Simulation summary

Q: What does DFT (r2SCAN) give for N at the Σ9 (221)[1-10] symmetric tilt grain boundary in bcc Mo (interstitial, 1.12 solute atoms per nm²)?
A: The min. N-Mo interatomic distance, d_min is 2.02 angstrom, the N solute Bader net charge is -1.44 e and the increase in normal expansion over the pure, solute-free grain boundary is 0.05 angstrom.